- Sr3Ca5 (space group R-3m): HSE06 (remark: doubtful: it includes the strain energy of another functional's geometry) formation energy 0.02 eV atom⁻¹
- Rb2TaCl6(111) surface (space group Fm-3m), 5.7 Å film: PBEsol D(E) averaged from about 0.2 eV below to about 0.2 eV above EF 1.147 states/eV per atom